First-principles data

Q: What does r2SCAN+rVV10 give for the band of the O-H stretch of weakly hydrogen-bonded OH bonded to Si (one mode per cell) at the reacting site after the step O-H* + HfCl4 → O-HfCl3* + HCl on hydroxylated α-quartz SiO2(0001) with 9.7 geminal Si–OH per nm² (cell covering 1.4 square nanometres) (remark: not checked against measurements; the product may have lower forms)?
A: The I_IR per cell (E ⊥ surface) is 73 km/mol.